BeB$_2$S$_4$ (space group I$\bar{4}$2m)
functional: r2SCAN meta-GGA
volume per atom: 14.0 Å³ per atom

Nb$_4$Ti$_5$Al$_2$Li$_4$O$_{25}$ (space group P1)
functional: r2SCAN meta-GGA
elastic shear modulus: 71 GPa
elastic modulus: 186 GPa

TlSrSb3Si2O13 (space group P-31m)
functional: rev-vdW-DF2
magnetization M: 0.00 μB per atom

AlY$_3$O (space group Pm$\bar{3}$m)
functional: r2SCAN meta-GGA
volume per atom: 21.0 Å³ per atom

Be$_2$TeSe (space group I$\bar{4}$2d), temperature: 300
functional: Boltzmann equation in r²SCAN+rVV10
average lattice thermal conductivity at 300 K (r2SCAN+rVV10): 44.4 W/mK
minimum over directions of the lattice thermal conductivity κ$_l$ at 300 K from r2SCAN Boltzmann transport: 44.20 W/mK
lattice thermal conductivity anisotropy ratio κ$_{max}$/κ$_{min}$ at 300 K (BTE, r2SCAN): 1.01
⟨Γ/ω⟩ (phonon BTE, r2SCAN, 300 K): 0.25 %
Wigner coherence term as a fraction of the total lattice thermal conductivity at 300 K (r2SCAN, Boltzmann transport): 0.45 %

GeSiTe (space group Cmcm)
functional: r²SCAN+D4
E$_f$: 0.00 eV/atom

FeLiK$_3$H$_6$ (space group R$\bar{3}$c)
functional: r²SCAN+rVV10
volume per atom: 13.1 Å³ per atom

Nd$_4$O$_5$Se (space group P$\bar{3}$m1), gap: G0W0
functional: the Bethe-Salpeter equation (on r²SCAN's bands)
E$_b$^BSE (lowest singlet exciton): 0.328 eV
E(first non-dark singlet) − E(S$_1$): 0.000 meV
singlet–triplet energy gap ΔE$_{ST}$: 30.1 meV